Within r²SCAN+rVV10, Sb3 cluster adsorbed on Si(111) with 1 ML H (H to top Si atom ratio of 1:1) (most stable isomer lying flat on the surface) is found to have a shortest Sb-Sb distance within the cluster of 2.70 Å, a shortest distance to a surface H atom of 2.97 Å, a net Bader charge on the cluster of 0.06 e, a net Hirshfeld spin moment on the cluster of 0.9 μB and an adhesion energy against the free cluster frozen in this shape (positive if bound) of 0.38 eV.